Calculated properties

Compound, Symmetry, Functional, Result
Sc-Ni compound ScNi, No. 62, r2SCAN, states at the Fermi level per eV per atom of its element (Sc 3d) 0.76; states at the Fermi level per eV per atom of its element (Ni 3d) 0.27
La2AgSi, Amm2, r2SCAN, states at the Fermi level per eV per atom of its element (La 5d) 0.86; states at the Fermi level per eV per atom of its element (La 4f) 0.070; states at the Fermi level per eV per atom of its element (Ag 4d) 0.051; states at the Fermi level per eV per atom of its element (Si 3p) 0.24
La-Ir-Al compound LaIrAl₂, No. 166, r2SCAN, states at the Fermi level per eV per atom of its element (La 5d) 1.08; states at the Fermi level per eV per atom of its element (La 4f) 0.10; states at the Fermi level per eV per atom of its element (Ir 5d) 0.51; states at the Fermi level per eV per atom of its element (Al 3p) 0.41
barium manganese germanide BaMnGe, No. 129, r2SCAN, states at the Fermi level per eV per atom of its element (Ba 5d) 0.096; states at the Fermi level per eV per atom of its element (Mn 3d) 0.095; states at the Fermi level per eV per atom of its element (Ge 4s) 0.001; states at the Fermi level per eV per atom of its element (Ge 4p) 0.094
YPtZn2Al, Imm2, r2SCAN, states at the Fermi level per eV per atom of its element (Y 4d) 0.82; states at the Fermi level per eV per atom of its element (Pt 5d) 0.26; states at the Fermi level per eV per atom of its element (Zn 3d) 0.013; states at the Fermi level per eV per atom of its element (Al 3p) 0.54
Hf-Rh-Al compound HfRh₂Al₅, No. 139, r2SCAN, states at the Fermi level per eV per atom of its element (Hf 5d) 1.13; states at the Fermi level per eV per atom of its element (Rh 4d) 0.71; states at the Fermi level per eV per atom of its element (Al 3p) 0.21
PtCu4Si, C2/m, r2SCAN, states at the Fermi level per eV per atom of its element (Pt 5d) 0.33; states at the Fermi level per eV per atom of its element (Cu 3d) 0.12; states at the Fermi level per eV per atom of its element (Si 3p) 0.46
RbAgHgCl5, C2/c, r2SCAN+rVV10, states at the Fermi level per eV per atom of its element (Ag 4d) 0.18; states at the Fermi level per eV per atom of its element (Hg 5d) 0.008; states at the Fermi level per eV per atom of its element (Cl 3p) 0.076
La-Ni-In compound La₃Ni₈In, No. 160, r2SCAN, states at the Fermi level per eV per atom of its element (La 5d) 0.43; states at the Fermi level per eV per atom of its element (La 4f) 0.059; states at the Fermi level per eV per atom of its element (Ni 3d) 0.51; states at the Fermi level per eV per atom of its element (In 5s) 0.033; states at the Fermi level per eV per atom of its element (In 5p) 0.51
rubidium rhodium uranium selenide RbRhUSe₃, No. 63, r2SCAN+rVV10, states at the Fermi level per eV per atom of its element (Rh 4d) 0.66; states at the Fermi level per eV per atom of its element (U 6d) 0.078; states at the Fermi level per eV per atom of its element (U 5f) 1.04; states at the Fermi level per eV per atom of its element (Se 4p) 0.095
Sc-Mg-Cu compound Sc₄Mg₃Cu, No. 123, r2SCAN, states at the Fermi level per eV per atom of its element (Sc 3d) 1.12; states at the Fermi level per eV per atom of its element (Cu 3d) 0.16
Ti4MnRu3, P4/mmm, r2SCAN, states at the Fermi level per eV per atom of its element (Ti 3d) 0.29; states at the Fermi level per eV per atom of its element (Mn 3d) 0.63; states at the Fermi level per eV per atom of its element (Ru 4d) 0.10
Y-Rh-Pt compound Y₅RhPt₂, No. 55, r2SCAN, states at the Fermi level per eV per atom of its element (Y 4d) 0.84; states at the Fermi level per eV per atom of its element (Rh 4d) 0.089; states at the Fermi level per eV per atom of its element (Pt 5d) 0.12
La-Ag-Ga compound La₂AgGa₇, No. 115, r2SCAN, states at the Fermi level per eV per atom of its element (La 5d) 0.27; states at the Fermi level per eV per atom of its element (La 4f) 0.087; states at the Fermi level per eV per atom of its element (Ag 4d) 0.028; states at the Fermi level per eV per atom of its element (Ga 4s) 0.023; states at the Fermi level per eV per atom of its element (Ga 4p) 0.11
hafnium cobalt phosphide HfCo₂P₂, No. 139, r2SCAN, states at the Fermi level per eV per atom of its element (Hf 5d) 0.34; states at the Fermi level per eV per atom of its element (Co 3d) 0.19; states at the Fermi level per eV per atom of its element (P 3p) 0.044
zirconium titanium palladium arsenide ZrTi₂Pd₄As₄, No. 6, r2SCAN, states at the Fermi level per eV per atom of its element (Zr 4d) 0.23; states at the Fermi level per eV per atom of its element (Ti 3d) 0.39; states at the Fermi level per eV per atom of its element (Pd 4d) 0.077; states at the Fermi level per eV per atom of its element (As 4s) 0.003; states at the Fermi level per eV per atom of its element (As 4p) 0.072
scandium ruthenium indium germanide Sc₃RuIn₃Ge₂, No. 189, r2SCAN, states at the Fermi level per eV per atom of its element (Sc 3d) 0.58; states at the Fermi level per eV per atom of its element (Ru 4d) 0.25; states at the Fermi level per eV per atom of its element (In 5s) 0.016; states at the Fermi level per eV per atom of its element (In 5p) 0.13; states at the Fermi level per eV per atom of its element (Ge 4s) 0.005; states at the Fermi level per eV per atom of its element (Ge 4p) 0.064
Ca-Au-In-Al compound CaAuInAl, No. 36, r2SCAN, states at the Fermi level per eV per atom of its element (Ca 3d) 0.31; states at the Fermi level per eV per atom of its element (Au 5d) 0.046; states at the Fermi level per eV per atom of its element (In 5s) 0.031; states at the Fermi level per eV per atom of its element (In 5p) 0.28; states at the Fermi level per eV per atom of its element (Al 3p) 0.26
YbLu2Po4, P2/m, r2SCAN+rVV10, states at the Fermi level per eV per atom of its element (Yb 5d) 0.004; states at the Fermi level per eV per atom of its element (Yb 4f) 1.19; states at the Fermi level per eV per atom of its element (Lu 5d) 0.007; states at the Fermi level per eV per atom of its element (Lu 4f) 0.00; states at the Fermi level per eV per atom of its element (Po 6p) 0.005
barium magnesium gold arsenide Ba₂MgAu₃As₄, No. 115, r2SCAN, states at the Fermi level per eV per atom of its element (Ba 5d) 0.11; states at the Fermi level per eV per atom of its element (Au 5d) 0.11; states at the Fermi level per eV per atom of its element (As 4s) 0.020; states at the Fermi level per eV per atom of its element (As 4p) 0.29
NSY₂, No. 160, r2SCAN, states at the Fermi level per eV per atom of its element (Y 4d) 0.44; states at the Fermi level per eV per atom of its element (N 2p) 0.044; states at the Fermi level per eV per atom of its element (S 3p) 0.031
Ca-Pd-Ga compound CaPd₂Ga₃, No. 191, r2SCAN, states at the Fermi level per eV per atom of its element (Ca 3d) 0.47; states at the Fermi level per eV per atom of its element (Pd 4d) 0.28; states at the Fermi level per eV per atom of its element (Ga 4s) 0.054; states at the Fermi level per eV per atom of its element (Ga 4p) 0.49
yttrium iridium aluminum silicide Y₂Ir₄AlSi₃, No. 115, r2SCAN, states at the Fermi level per eV per atom of its element (Y 4d) 0.81; states at the Fermi level per eV per atom of its element (Ir 5d) 0.45; states at the Fermi level per eV per atom of its element (Al 3p) 0.51; states at the Fermi level per eV per atom of its element (Si 3p) 0.42
Cu-Au-Zn compound Cu₂Au₄Zn₃, No. 12, r2SCAN, states at the Fermi level per eV per atom of its element (Cu 3d) 0.079; states at the Fermi level per eV per atom of its element (Au 5d) 0.071; states at the Fermi level per eV per atom of its element (Zn 3d) 0.006
Nd-Mg compound Nd₅Mg₄₁, No. 87, r2SCAN, states at the Fermi level per eV per atom of its element (Nd 5d) 1.03
Ti-Au-Al compound TiAu₆Al₂, No. 69, r2SCAN, states at the Fermi level per eV per atom of its element (Ti 3d) 0.84; states at the Fermi level per eV per atom of its element (Au 5d) 0.048; states at the Fermi level per eV per atom of its element (Al 3p) 0.17
PdBiSb, P21/m, r2SCAN+rVV10, states at the Fermi level per eV per atom of its element (Pd 4d) 0.24; states at the Fermi level per eV per atom of its element (Bi 6s) 0.033; states at the Fermi level per eV per atom of its element (Bi 6p) 0.41; states at the Fermi level per eV per atom of its element (Sb 5s) 0.081; states at the Fermi level per eV per atom of its element (Sb 5p) 0.49
Pd6ZnAl3, P21/m, r2SCAN, states at the Fermi level per eV per atom of its element (Pd 4d) 0.21; states at the Fermi level per eV per atom of its element (Zn 3d) 0.007; states at the Fermi level per eV per atom of its element (Al 3p) 0.33
LiPdAu2O4, C2/m, r2SCAN, states at the Fermi level per eV per atom of its element (Pd 4d) 0.24; states at the Fermi level per eV per atom of its element (Au 5d) 0.58; states at the Fermi level per eV per atom of its element (O 2p) 0.34
Y-Pd-In compound Y₂Pd₂In, No. 65, r2SCAN, states at the Fermi level per eV per atom of its element (Y 4d) 0.59; states at the Fermi level per eV per atom of its element (Pd 4d) 0.11; states at the Fermi level per eV per atom of its element (In 5s) 0.024; states at the Fermi level per eV per atom of its element (In 5p) 0.47
VCo4Ga5, P4/mmm, r2SCAN, states at the Fermi level per eV per atom of its element (V 3d) 0.56; states at the Fermi level per eV per atom of its element (Co 3d) 0.32; states at the Fermi level per eV per atom of its element (Ga 4s) 0.006; states at the Fermi level per eV per atom of its element (Ga 4p) 0.067
AuSbTe, No. 14, r2SCAN+rVV10, states at the Fermi level per eV per atom of its element (Au 5d) 0.007; states at the Fermi level per eV per atom of its element (Sb 5s) 0.001; states at the Fermi level per eV per atom of its element (Sb 5p) 0.011; states at the Fermi level per eV per atom of its element (Te 5s) 0.001; states at the Fermi level per eV per atom of its element (Te 5p) 0.033